First-principles data

| crystal | space group | case | functional | remark | hole conductivity effective mass (directional harmonic mean) [m0] |
|---|---|---|---|---|---|
| CO$_{2}$ | P4$_{2}$/mnm | at 0.5 GPa | r2SCAN+D3(BJ) | doubtful | 2.980 |